{"formula": "intermetallic Ba3Mg3In2Ga", "sg": "P-62m, No. 189", "case": "(11-20) plane strained biaxially by +3%", "xc": "r2SCAN", "relative change in the (11-20) interplanar spacing [%]": -2.769}
{"formula": "K2BaMnV2O8", "sg": "P-3m1, No. 164", "case": "(11-20) plane strained biaxially by -1%", "xc": "r2SCAN", "relative change in the (11-20) interplanar spacing [%]": 0.707}
{"formula": "hafnium cadmium carbide (Hf3CdC2)", "sg": "P63/mmc, No. 194", "case": "(11-20) plane strained biaxially by +0.8%", "xc": "r2SCAN", "relative change in the (11-20) interplanar spacing [%]": -0.371}
{"formula": "corundum-type vanadium sesquioxide", "sg": "R-3c, No. 167", "case": "(11-20) plane strained biaxially by +1%", "xc": "r2SCAN", "relative change in the (11-20) interplanar spacing [%]": -1.451}
{"formula": "ordered Mg0.25Cd0.25Zn0.5O", "sg": "R3m, No. 160", "case": "(11-20) plane strained biaxially by +1%", "xc": "r2SCAN", "relative change in the (11-20) interplanar spacing [%]": -1.016}
{"formula": "RbY2TlSe4", "sg": "P-6m2", "case": "-1% biaxial strain in the (11-20) plane", "xc": "HSE06", "relative change in the (11-20) interplanar spacing [%]": 0.674}
{"formula": "copper hafnium tantalum arsenide (Cu6Hf2TaAs6)", "sg": "P-31m, No. 162", "case": "(11-20) plane strained biaxially by +1.5%", "xc": "r2SCAN", "relative change in the (11-20) interplanar spacing [%]": -1.438}
{"formula": "ordered Ta0.5Nb0.5N", "sg": "P-3m1, No. 164", "case": "(11-20) plane strained biaxially by +1.5%", "xc": "r2SCAN", "relative change in the (11-20) interplanar spacing [%]": -1.135}
{"formula": "magnesium cobalt nickel oxide (MgCoNi3O8)", "sg": "R-3m, No. 166", "case": "(11-20) plane strained biaxially by +1.5%", "xc": "r2SCAN", "relative change in the (11-20) interplanar spacing [%]": -0.681}
{"formula": "Co3N", "sg": "P6322", "case": "-1.5% biaxial strain in the (11-20) plane", "xc": "PBEsol", "relative change in the (11-20) interplanar spacing [%]": 1.552}
{"formula": "Eu3HgSTe3", "sg": "R3m, No. 160", "case": "(11-20) plane strained biaxially by +3%", "xc": "PBEsol", "relative change in the (11-20) interplanar spacing [%]": -2.541}
{"formula": "sodium strontium selenide (Na2SrSe2)", "sg": "P-3m1, No. 164", "case": "(11-20) plane strained biaxially by +2%", "xc": "HSE06", "relative change in the (11-20) interplanar spacing [%]": -1.353}
{"formula": "Pb5MgSe3Te3", "sg": "P3m1, No. 156", "case": "(11-20) plane strained biaxially by -3%", "xc": "HSE06", "relative change in the (11-20) interplanar spacing [%]": 2.914}
{"formula": "indium gallium aluminum nitride (InGa3Al2N6)", "sg": "R3, No. 146", "case": "(11-20) plane strained biaxially by -3%", "xc": "r2SCAN", "relative change in the (11-20) interplanar spacing [%]": 2.110}
{"formula": "epsilon-Fe2N-type ditungsten carbide", "case": "(11-20) plane strained biaxially by -1%", "xc": "r2SCAN", "relative change in the (11-20) interplanar spacing [%]": 0.894}
{"formula": "ordered SnS0.2Te0.8", "sg": "R3m, No. 160", "case": "(11-20) plane strained biaxially by +1%", "xc": "PBEsol", "relative change in the (11-20) interplanar spacing [%]": -0.582}
{"formula": "α-molybdenum diboride", "case": "(11-20) plane strained biaxially by -1.5%", "xc": "r2SCAN", "relative change in the (11-20) interplanar spacing [%]": 0.918}
{"formula": "4H-zinc sulfide", "case": "(11-20) plane strained biaxially by +1%", "xc": "HSE06", "remark": "doubtful: the reference from which the result counts may be unsound", "relative change in the (11-20) interplanar spacing [%]": -0.445}
{"formula": "silver cyanide", "sg": "R3m, No. 160", "case": "(11-20) plane strained biaxially by +0.5%", "xc": "HSE06+D3", "relative change in the (11-20) interplanar spacing [%]": -0.555}
{"formula": "intermetallic TaTiAl10", "sg": "R-3, No. 148", "case": "(11-20) plane strained biaxially by -1%", "xc": "r2SCAN", "relative change in the (11-20) interplanar spacing [%]": 0.682}
{"formula": "IGZO", "sg": "R3m, No. 160", "case": "(11-20) plane strained biaxially by +3%", "xc": "r2SCAN", "relative change in the (11-20) interplanar spacing [%]": -2.787}
{"formula": "intermetallic NbAu2", "sg": "P6/mmm, No. 191", "case": "(11-20) plane strained biaxially by -1.5%", "xc": "r2SCAN", "relative change in the (11-20) interplanar spacing [%]": 1.221}
{"formula": "silver aluminate", "sg": "P63/mmc, No. 194", "case": "(11-20) plane strained biaxially by +1.2%", "xc": "HSE06", "relative change in the (11-20) interplanar spacing [%]": -0.567}
{"formula": "Ni2SnSb", "sg": "P-6m2", "case": "+1.5% biaxial strain in the (11-20) plane", "xc": "r2SCAN", "relative change in the (11-20) interplanar spacing [%]": -1.544}